r²SCAN, against HSE06's band edges predicts that Na on Sr's site in Sr12Ga4Al10O32Te (space group I-4) has an acceptor transition level relative to the valence band maximum of 1.08 eV and a deepest defect level measured from the nearest band edge of 1.08 eV.
a hydrogen-like model (on r²SCAN's band mass) gives a H interstitial in DyZnAsO (space group #166) (remark: a hydrogen-like estimate; 4f levels left out) an acceptor transition level relative to the valence band maximum of 0.02 eV and a deepest defect level measured from the nearest band edge of 0.02 eV.
r²SCAN, against HSE06's band edges gives K replacing Ba in BaPbS2 (space group #14) an acceptor transition level relative to the valence band maximum of 0.25 eV, a deepest defect level measured from the nearest band edge of 0.25 eV, an acceptor PL peak energy of 1.54 eV and a defect capture barrier E_b (classical) of 1.35 eV.
r²SCAN+rVV10, against HSE06's band edges gives a vacancy on the Na sublattice in sodium gallate (space group #62) an acceptor transition level relative to the valence band maximum of 1.63 eV and a deepest defect level measured from the nearest band edge of 1.63 eV.
r²SCAN, against HSE06's band edges predicts that Ca replacing Sm in pyrochlore Sm2Pt2O7 (remark: with a trapped carrier that spread in a larger cell; 4f levels left out) has an acceptor transition level relative to the valence band maximum of 0.30 eV and a deepest defect level measured from the nearest band edge of 0.30 eV.
r²SCAN, against HSE06's band edges predicts that Li replacing Be in Be4BO4N (space group #160) has an acceptor transition level relative to the valence band maximum of 1.08 eV and a deepest defect level measured from the nearest band edge of 1.08 eV.
a hydrogen-like model (on r²SCAN+rVV10's band mass) predicts that Be replacing Al in ordered Ga0.25Al0.75Sb0.5As0.5 (space group #115) (remark: a hydrogen-like estimate) has an acceptor transition level relative to the valence band maximum of 0.04 eV and a deepest defect level measured from the nearest band edge of 0.04 eV.
r²SCAN+rVV10, against HSE06's band edges predicts that C replacing N in ZrSi2N4 (space group #164) has an acceptor transition level relative to the valence band maximum of 1.82 eV and a deepest defect level measured from the nearest band edge of 0.13 eV.
r²SCAN, against HSE06's band edges predicts that P replacing S in ZnBe2SeS2 (space group #36) has an acceptor transition level relative to the valence band maximum of 1.03 eV, a deepest defect level measured from the nearest band edge of 1.03 eV, an acceptor PL peak energy of 2.68 eV and a defect capture barrier E_b (classical) of 4.53 eV.
r²SCAN, against HSE06's band edges gives Ge replacing As in KTlAl2As4S10 (space group #1) an acceptor transition level relative to the valence band maximum of 1.27 eV and a deepest defect level measured from the nearest band edge of 1.27 eV.
a hydrogen-like model (on r²SCAN+rVV10's band mass) predicts that a vacancy on the Cu sublattice in wurtzite-stannite Cu2CdSiS4 (remark: a hydrogen-like estimate) has an acceptor transition level relative to the valence band maximum of 0.13 eV and a deepest defect level measured from the nearest band edge of 0.13 eV.
r²SCAN, against HSE06's band edges gives P replacing S in LiAgMgGaAlS5 (space group #4) an acceptor transition level relative to the valence band maximum of 1.58 eV, a deepest defect level measured from the nearest band edge of 1.58 eV, an acceptor PL peak energy of 1.67 eV and a defect capture barrier E_b (classical) of 1.82 eV.
a hydrogen-like model (on r²SCAN's band mass) predicts that As replacing Te in Be2PoTe (space group #33) (remark: a hydrogen-like estimate) has an acceptor transition level relative to the valence band maximum of 0.09 eV and a deepest defect level measured from the nearest band edge of 0.09 eV.
r²SCAN, against HSE06's band edges gives a H interstitial in RbCuTe (space group #194) an acceptor transition level relative to the valence band maximum of 0.54 eV and a deepest defect level measured from the nearest band edge of 0.54 eV.
r²SCAN+rVV10, against HSE06's band edges gives Ge on As's site in Al5As3S3 (space group P21) an acceptor transition level relative to the valence band maximum of 0.98 eV, a deepest defect level measured from the nearest band edge of 0.98 eV, an acceptor PL peak energy of 1.77 eV and a defect capture barrier E_b (classical) of 2.16 eV.
r²SCAN+rVV10, against HSE06's band edges predicts that Mg replacing Sc in BiSc4IrSb4I30 (space group #1) has an acceptor transition level relative to the valence band maximum of 0.58 eV, a deepest defect level measured from the nearest band edge of 0.58 eV, an acceptor PL peak energy of 1.91 eV and a defect capture barrier E_b (classical) of 3.59 eV.
r²SCAN+rVV10, against HSE06's band edges predicts that Sb replacing Te in LiMg2InTe4 (space group #31) has an acceptor transition level relative to the valence band maximum of 1.35 eV, an acceptor PL peak energy of 0.93 eV and a defect capture barrier E_b (classical) of 0.61 eV.
a hydrogen-like model (on r²SCAN's band mass) predicts that As replacing Se in La6Zn2O6Te2Se3 (space group #119) (remark: a hydrogen-like estimate) has an acceptor transition level relative to the valence band maximum of 0.03 eV and a deepest defect level measured from the nearest band edge of 0.03 eV.
r²SCAN+rVV10, against HSE06's band edges predicts that Be replacing Al in AlTeI (space group #62) has an acceptor transition level relative to the valence band maximum of 0.84 eV, a deepest defect level measured from the nearest band edge of 0.84 eV and a defect capture barrier E_b (classical) of 1.67 eV.
r²SCAN, against HSE06's band edges predicts that Be replacing Al in InAlS3 (space group #9) has an acceptor transition level relative to the valence band maximum of 0.92 eV, a deepest defect level measured from the nearest band edge of 0.92 eV, an acceptor PL peak energy of 1.34 eV and a defect capture barrier E_b (classical) of 0.91 eV.
a hydrogen-like model (on r²SCAN+rVV10's band mass) gives a vacancy on the In sublattice in ordered In0.5Al0.5SiSe2S (space group #140) (remark: a hydrogen-like estimate) an acceptor transition level relative to the valence band maximum of 0.05 eV and a deepest defect level measured from the nearest band edge of 0.05 eV.
r²SCAN, against HSE06's band edges predicts that Li replacing Zn in ZnBeSnSiN4 (space group #82) has an acceptor transition level relative to the valence band maximum of 0.79 eV and a deepest defect level measured from the nearest band edge of 0.79 eV.
r²SCAN+rVV10, against HSE06's band edges gives As on Se's site in ZnSeO3 (space group Pnma) an acceptor transition level relative to the valence band maximum of 2.15 eV and a deepest defect level measured from the nearest band edge of 2.15 eV.
r²SCAN+rVV10, against HSE06's band edges gives Li replacing Mg in ordered Mg0.75Zn0.25Se (space group #31) an acceptor transition level relative to the valence band maximum of 0.81 eV, a deepest defect level measured from the nearest band edge of 0.81 eV, an acceptor PL peak energy of 1.92 eV and a defect capture barrier E_b (classical) of 1.39 eV.